Relaxed structures from a DFT study of CH2OH adsorbed on Ru(0001) precovered with 5.9 Cl per nm²

They can include metastable forms and reference structures, such as a clean host or a free molecule. Learned potentials proposed many of the starting structures, and made any amorphous part.

A slab (CCl6H3ORu64), relaxed in rev-vdW-DF2 with the first 32 atoms held:
75
Lattice="10.8425 0 0 -5.4212 9.3898 0 0 0 22.5" pbc="T T F"
Ru 0 1.565 6
Ru 2.711 1.565 6
Ru 5.421 1.565 6
Ru 8.132 1.565 6
Ru -1.355 3.912 6
Ru 1.355 3.912 6
Ru 4.066 3.912 6
Ru 6.777 3.912 6
Ru -2.711 6.26 6
Ru 0 6.26 6
Ru 2.711 6.26 6
Ru 5.421 6.26 6
Ru -4.066 8.607 6
Ru -1.355 8.607 6
Ru 1.355 8.607 6
Ru 4.066 8.607 6
Ru 1.355 0.783 8.138
Ru 4.066 0.783 8.138
Ru 6.777 0.783 8.138
Ru 9.487 0.783 8.138
Ru 0 3.13 8.138
Ru 2.711 3.13 8.138
Ru 5.421 3.13 8.138
Ru 8.132 3.13 8.138
Ru -1.355 5.477 8.138
Ru 1.355 5.477 8.138
Ru 4.066 5.477 8.138
Ru 6.777 5.477 8.138
Ru -2.711 7.825 8.138
Ru 0 7.825 8.138
Ru 2.711 7.825 8.138
Ru 5.421 7.825 8.138
Ru -0.001 1.561 10.274
Ru 2.717 1.565 10.268
Ru 5.42 1.554 10.273
Ru 8.139 1.563 10.262
Ru -1.346 3.905 10.262
Ru 1.365 3.906 10.28
Ru 4.064 3.922 10.281
Ru 6.776 3.918 10.27
Ru -2.697 6.267 10.267
Ru -0.007 6.262 10.265
Ru 2.729 6.257 10.274
Ru 5.425 6.254 10.281
Ru -4.056 8.598 10.267
Ru -1.356 8.612 10.263
Ru 1.36 8.606 10.267
Ru 4.057 8.608 10.264
Ru 1.378 0.788 12.324
Ru 4.042 0.773 12.338
Ru 6.776 0.804 12.318
Ru 9.495 0.758 12.325
Ru -0.019 3.148 12.329
Ru 2.719 3.105 12.333
Ru 5.434 3.116 12.31
Ru 8.122 3.112 12.307
Ru -1.339 5.432 12.318
Ru 1.367 5.499 12.301
Ru 6.81 5.506 12.327
Ru 0.008 7.824 12.316
Ru 2.679 7.824 12.316
Ru 5.394 7.859 12.313
Ru 4.084 5.469 12.364
Ru -2.727 7.779 12.362
Cl 2.805 1.605 14.297
Cl 6.751 2.301 14.268
Cl 1.313 7.157 14.266
Cl -0.723 4.24 14.381
O 7.116 5.91 14.425
C -3.008 7.189 14.404
Cl 4.898 9.141 14.367
Cl 4.188 5.322 14.713
H 6.194 5.982 14.804
H -2.038 7.011 14.888
H -3.585 7.942 14.957

A slab (CCl6H3ORu64), relaxed in rev-vdW-DF2 with the first 32 atoms held:
75
Lattice="10.8425 0 0 -5.4212 9.3898 0 0 0 22.5" pbc="T T F"
Ru 0 1.565 6
Ru 2.711 1.565 6
Ru 5.421 1.565 6
Ru 8.132 1.565 6
Ru -1.355 3.912 6
Ru 1.355 3.912 6
Ru 4.066 3.912 6
Ru 6.777 3.912 6
Ru -2.711 6.26 6
Ru 0 6.26 6
Ru 2.711 6.26 6
Ru 5.421 6.26 6
Ru -4.066 8.607 6
Ru -1.355 8.607 6
Ru 1.355 8.607 6
Ru 4.066 8.607 6
Ru 1.355 0.783 8.138
Ru 4.066 0.783 8.138
Ru 6.777 0.783 8.138
Ru 9.487 0.783 8.138
Ru 0 3.13 8.138
Ru 2.711 3.13 8.138
Ru 5.421 3.13 8.138
Ru 8.132 3.13 8.138
Ru -1.355 5.477 8.138
Ru 1.355 5.477 8.138
Ru 4.066 5.477 8.138
Ru 6.777 5.477 8.138
Ru -2.711 7.825 8.138
Ru 0 7.825 8.138
Ru 2.711 7.825 8.138
Ru 5.421 7.825 8.138
Ru 0 1.562 10.268
Ru 2.716 1.564 10.271
Ru 5.423 1.555 10.271
Ru 8.137 1.568 10.263
Ru -1.35 3.903 10.264
Ru 1.367 3.903 10.268
Ru 4.061 3.919 10.283
Ru 6.779 3.921 10.272
Ru 5.423 6.249 10.283
Ru -2.705 6.266 10.265
Ru -0.001 6.266 10.265
Ru 2.729 6.257 10.284
Ru -4.05 8.602 10.264
Ru -1.358 8.603 10.267
Ru 1.363 8.601 10.269
Ru 4.051 8.601 10.267
Ru 1.345 0.772 12.326
Ru 4.032 0.782 12.336
Ru 6.786 0.798 12.319
Ru 9.497 0.774 12.313
Ru -0.003 3.143 12.316
Ru 2.72 3.087 12.34
Ru 5.443 3.129 12.306
Ru 8.119 3.118 12.314
Ru -1.329 5.454 12.306
Ru 1.349 5.452 12.299
Ru 6.812 5.506 12.334
Ru 0.016 7.842 12.324
Ru 2.663 7.83 12.341
Ru 5.405 7.848 12.301
Ru 4.075 5.482 12.366
Ru -2.72 7.778 12.365
Cl 10.684 0.001 14.283
Cl 6.833 2.434 14.274
Cl -0.038 4.633 14.268
Cl 3.201 1.817 14.376
O 7.123 5.912 14.434
C -2.959 7.17 14.408
Cl 1.304 8.001 14.379
Cl 4.126 5.573 14.716
H 6.201 6.022 14.802
H -1.988 6.953 14.874
H -3.495 7.936 14.984

A slab (CCl6H3ORu64), relaxed in rev-vdW-DF2 with the first 32 atoms held:
75
Lattice="10.8425 0 0 -5.4212 9.3898 0 0 0 22.5" pbc="T T F"
Ru 0 1.565 6
Ru 2.711 1.565 6
Ru 5.421 1.565 6
Ru 8.132 1.565 6
Ru -1.355 3.912 6
Ru 1.355 3.912 6
Ru 4.066 3.912 6
Ru 6.777 3.912 6
Ru -2.711 6.26 6
Ru 0 6.26 6
Ru 2.711 6.26 6
Ru 5.421 6.26 6
Ru -4.066 8.607 6
Ru -1.355 8.607 6
Ru 1.355 8.607 6
Ru 4.066 8.607 6
Ru 1.355 0.783 8.138
Ru 4.066 0.783 8.138
Ru 6.777 0.783 8.138
Ru 9.487 0.783 8.138
Ru 0 3.13 8.138
Ru 2.711 3.13 8.138
Ru 5.421 3.13 8.138
Ru 8.132 3.13 8.138
Ru -1.355 5.477 8.138
Ru 1.355 5.477 8.138
Ru 4.066 5.477 8.138
Ru 6.777 5.477 8.138
Ru -2.711 7.825 8.138
Ru 0 7.825 8.138
Ru 2.711 7.825 8.138
Ru 5.421 7.825 8.138
Ru 0.014 1.561 10.268
Ru 2.715 1.558 10.262
Ru 5.429 1.562 10.261
Ru 8.135 1.558 10.266
Ru -1.35 3.909 10.283
Ru 1.357 3.916 10.267
Ru 4.076 3.907 10.268
Ru 6.777 3.908 10.275
Ru -2.71 6.242 10.277
Ru 0 6.253 10.261
Ru 2.722 6.271 10.276
Ru 5.429 6.263 10.277
Ru -4.077 8.614 10.269
Ru -1.342 8.61 10.269
Ru 1.357 8.611 10.269
Ru 4.061 8.603 10.275
Ru 1.399 0.802 12.332
Ru 4.053 0.788 12.323
Ru 9.525 0.81 12.32
Ru -0.009 3.105 12.323
Ru 2.722 3.132 12.309
Ru 5.442 3.118 12.329
Ru 8.108 3.129 12.337
Ru -1.318 5.49 12.337
Ru 1.375 5.473 12.31
Ru 4.048 5.471 12.316
Ru -2.738 7.817 12.29
Ru -0.017 7.784 12.311
Ru 5.427 7.822 12.325
Ru 2.695 7.854 12.347
Ru 6.786 0.727 12.356
Ru 6.763 5.472 12.35
Cl 6.676 3.651 14.343
Cl 2.747 4.803 14.292
Cl 6.673 7.208 14.302
C 7.018 0.152 14.4
Cl 2.795 1.032 14.377
Cl -0.817 2.075 14.368
Cl -0.63 6.664 14.415
O 2.365 8.279 14.477
H 1.771 7.574 14.814
H 6.05 0.006 14.901
H 7.615 0.909 14.927

A slab (CCl6H3ORu64), relaxed in rev-vdW-DF2 with the first 32 atoms held:
75
Lattice="10.8425 0 0 -5.4212 9.3898 0 0 0 22.5" pbc="T T F"
Ru 0 1.565 6
Ru 2.711 1.565 6
Ru 5.421 1.565 6
Ru 8.132 1.565 6
Ru -1.355 3.912 6
Ru 1.355 3.912 6
Ru 4.066 3.912 6
Ru 6.777 3.912 6
Ru -2.711 6.26 6
Ru 0 6.26 6
Ru 2.711 6.26 6
Ru 5.421 6.26 6
Ru -4.066 8.607 6
Ru -1.355 8.607 6
Ru 1.355 8.607 6
Ru 4.066 8.607 6
Ru 1.355 0.783 8.138
Ru 4.066 0.783 8.138
Ru 6.777 0.783 8.138
Ru 9.487 0.783 8.138
Ru 0 3.13 8.138
Ru 2.711 3.13 8.138
Ru 5.421 3.13 8.138
Ru 8.132 3.13 8.138
Ru -1.355 5.477 8.138
Ru 1.355 5.477 8.138
Ru 4.066 5.477 8.138
Ru 6.777 5.477 8.138
Ru -2.711 7.825 8.138
Ru 0 7.825 8.138
Ru 2.711 7.825 8.138
Ru 5.421 7.825 8.138
Ru 2.708 1.55 10.272
Ru 8.14 1.549 10.279
Ru 0.001 1.562 10.258
Ru 5.425 1.558 10.251
Ru -1.347 3.913 10.267
Ru 1.357 3.93 10.28
Ru 4.079 3.914 10.261
Ru 6.779 3.912 10.265
Ru -2.709 6.259 10.268
Ru 0.018 6.252 10.271
Ru 2.713 6.255 10.275
Ru 5.426 6.268 10.28
Ru -4.061 8.604 10.27
Ru -1.35 8.605 10.271
Ru 1.368 8.59 10.276
Ru 4.07 8.601 10.281
Ru 1.336 0.8 12.323
Ru 4.077 0.789 12.313
Ru 6.746 0.782 12.314
Ru 9.519 0.791 12.327
Ru -0.013 3.103 12.32
Ru 5.424 3.092 12.309
Ru 2.726 3.15 12.295
Ru 8.12 3.151 12.312
Ru 6.79 5.434 12.323
Ru -1.33 5.477 12.306
Ru 4.055 5.455 12.311
Ru -2.739 7.835 12.326
Ru -0.005 7.826 12.311
Ru 5.458 7.826 12.334
Ru 2.733 7.85 12.354
Ru 1.321 5.464 12.495
C 0 5.927 14.192
Cl 5.359 1.43 14.284
Cl -0.003 1.672 14.292
Cl 2.927 4.568 14.286
H -1.089 5.61 14.301
Cl 7.448 4.205 14.399
O -0.019 7.353 14.436
Cl -4.024 7.747 14.382
Cl 2.839 8.154 14.703
H 0.898 7.633 14.751
H 0.493 5.397 15.021
